Simulation summary

1. reduced-density amorphous InGaZnO₄ (ρ = 5.53 g cm⁻³), O atom (bonded to 1 In and 2 Ga; 3.73 Å from the defect) at interstitial H (charge -1; as H on metal; nearest metals Zn at 1.6 Å, Zn at 1.7 Å, Zn at 2.9 Å, Zn at 3.1 Å and In at 3.3 Å): HSE06 on r²SCAN geometries (remark: such values missed their lab check; a learned potential made the glass; usually not the lowest form at this charge) quadrupole coupling C_Q of ¹⁷O 5.50 MHz